When the recoil ejection of H3O from the surface of amorphous HfO2 with 6.7 OH per nm², then modified (added HCl: 6.7 per nm²) (outward-normal kick to the whole H3O, not covalently bound, O 0.41 Å below the topmost atom, 1.19 nm² surface cell at 0 K) is calculated with r2SCAN molecular dynamics (remark: not checked against measurements; may be off, as the trajectory didn't conserve energy well; a learned potential made the glass), the estimated residual outward kinetic energy of H2O after escape, for a recoil energy of 3.361 eV is 0.01 eV.